Calculated properties

gaseous BMe(AsH3), name: (arsine)(methyl)boron by binary-encounter-Bethe (BEB) theory on G0W0 levels//ωB97X-D3(BJ) (remark: not checked against measurements; a ground state's spin is unsure) -> incident electron energy at maximum ionization cross section 60 eV
gaseous InF2I, name: difluoroiodoindium by binary-encounter-Bethe (BEB) theory on G0W0 levels//ωB97X-D3(BJ) (remark: not checked against measurements) -> incident electron energy at maximum ionization cross section 83 eV
gaseous In(NMe3), name: (trimethylamine)indium by binary-encounter-Bethe (BEB) theory on G0W0 levels//ωB97X-D3(BJ) (remark: not checked against measurements) -> incident electron energy at maximum ionization cross section 66 eV
gaseous B(CH2tBu)Cl2, name: dichloro(neopentyl)borane by binary-encounter-Bethe (BEB) theory on G0W0 levels//ωB97X-D3(BJ) (remark: not checked against measurements) -> incident electron energy at maximum ionization cross section 72 eV